Computed values

Calculations on neutral Hfᵢ in orthorhombic CGaHf₃ (No. 63) (30-atom supercell, referenced to the pure elements) with HSE (remark: doubtful: it includes the strain energy of another functional's geometry) yield a defect formation energy of 6.22 eV.
With r²SCAN, we obtain for Ga_Ge in tetragonal CaGeNi (No. 129) (1 of 8 replaced) a DOS near EF (about ±0.4 eV) of 0.712 states/eV per atom.
Calculations on Br_O in tetragonal RuO₂ (ruthenium dioxide) (No. 136) (1 of 16 replaced) with optB88-vdW (remark: doubtful: it includes the strain energy of another functional's geometry) yield a substitution energy E_sub of 3.89 eV.
Calculations on monoclinic AsPSb₂Zn₂ (No. 9) with r²SCAN yield a DOS near EF (about ±0.4 eV) of 0.118 states/eV per atom and a mixing enthalpy with respect to Cmc21 Zn₂PSb₃ and Cmc21 Zn₂PAs₃ of -2.832 meV/atom.